First-principles data

With rev-vdW-DF2, we obtain for the reaction CoCl2* + H* → CoCl* + HCl* on the Co/Si-terminated CoSi2(110) surface a Co-Cl separation at the saddle point for the dissociating bond of 3.73 angstrom, a length of the forming Cl-H bond in the transition state of 1.30 angstrom, a rigid-slab imaginary frequency at the first-order saddle point, given as a positive number of 26 cm⁻¹, a net charge on the adsorbate at the saddle point (Bader partitioning) of -0.46 e and a zero-point energy correction to the forward activation energy of -0.04 eV.